DFT results

Formula	Symmetry	Case	Theory	Remark	Formation enthalpy [eV]
Rh2V3Ta3	R32	neutral vacancy on the Ta sublattice (v_Ta), 32-atom host supercell, chemical potentials taken from the elemental phases	optB88-vdW	doubtful: it includes the strain energy of another functional's geometry	3.20